DFT results

Compound & Functional & Remark & Activation energy from the adsorbed reactant [eV] \\
\hline
dissociation of adsorbed SiHCl$_2$ into adsorbed SiCl$_2$ and H on Ru(0001) & rev-vdW-DF2 & this method missed its lab check & 0.00 \\